Simulation summary

## YNiSi (space group I41md)
DFT (PBEsol) results
crystal density: 5.52 g cm⁻³
total DOS at the Fermi energy: 0.68 per eV per atom

## RbNaSiO3 (space group P21)
DFT (r2SCAN) results
crystal density: 3.38 g cm⁻³
decomposition energy ΔEd (compound minus competing phases): 36 meV per atom
cohesive energy of the solid: 5.00 eV per atom

## KMo3Te3 (space group P63/m)
r²SCAN+rVV10 results
crystal density: 6.38 g cm⁻³
decomposition energy ΔEd (compound minus competing phases): -78 meV per atom
cohesive energy of the solid: 4.35 eV per atom

## LuRhO3 (space group Pnma)
DFT (r2SCAN) results
crystal density: 9.79 g cm⁻³
decomposition energy ΔEd (compound minus competing phases): -32 meV per atom
cohesive energy of the solid: 6.07 eV per atom

## rock-salt lithium hydride
DFT (r2SCAN) results
crystal density: 0.82 g cm⁻³
decomposition energy ΔEd (compound minus competing phases): -133 meV per atom
experimental value: density = 0.77 g/cm³ (293 K, approximate)

## RaB2S4 (space group I422)
DFT (r2SCAN) results
crystal density: 3.92 g cm⁻³
decomposition energy ΔEd (compound minus competing phases): 43 meV per atom
cohesive energy of the solid: 4.76 eV per atom

## Ta2GaC MAX phase (space group P63/mmc)
DFT (r2SCAN) results
crystal density: 13.00 g cm⁻³
decomposition energy ΔEd (compound minus competing phases): -16 meV per atom
cohesive energy of the solid: 7.17 eV per atom
total DOS at the Fermi energy: 0.38 per eV per atom
experimental value: density = 13.05 g/cm³ (theoretical density from lattice parameters)

## SiNCl (space group Pca21)
r²SCAN+D4 results
crystal density: 2.45 g cm⁻³

## Rb3TaO4 (space group C2)
DFT (r2SCAN) results
crystal density: 4.40 g cm⁻³
decomposition energy ΔEd (compound minus competing phases): 28 meV per atom

## Na2(BF4)(BH4) (space group P1)
DFT (r2SCAN) results
crystal density: 1.95 g cm⁻³
cohesive energy of the solid: 4.05 eV per atom

## Zr2Sn (space group P4/nmm)
DFT (PBE) results
crystal density: 7.21 g cm⁻³
decomposition energy ΔEd (compound minus competing phases): 43 meV per atom
cohesive energy of the solid: 5.65 eV per atom
total DOS at the Fermi energy: 0.72 per eV per atom

## BaMoOsP2 (space group I-4m2)
BEEF-vdW results
crystal density: 7.74 g cm⁻³
total DOS at the Fermi energy: 0.81 per eV per atom

## InAlS2 (space group C2/c)
DFT (r2SCAN) results
crystal density: 3.45 g cm⁻³
decomposition energy ΔEd (compound minus competing phases): 52 meV per atom
cohesive energy of the solid: 3.93 eV per atom

## Al4Ge4Si3As5 (space group P-4m2)
DFT (r2SCAN) results
crystal density: 3.96 g cm⁻³
decomposition energy ΔEd (compound minus competing phases): 76 meV per atom
cohesive energy of the solid: 3.89 eV per atom
total DOS at the Fermi energy: 0.21 per eV per atom

## SbTe (space group P-3m1)
rev-vdW-DF2 results
crystal density: 6.37 g cm⁻³
decomposition energy ΔEd (compound minus competing phases): 2 meV per atom
total DOS at the Fermi energy: 0.02 per eV per atom

## TlPb3SeS3 (space group Pm-3m)
DFT (r2SCAN) results
crystal density: 7.71 g cm⁻³
decomposition energy ΔEd (compound minus competing phases): 45 meV per atom
cohesive energy of the solid: 3.29 eV per atom
total DOS at the Fermi energy: 0.25 per eV per atom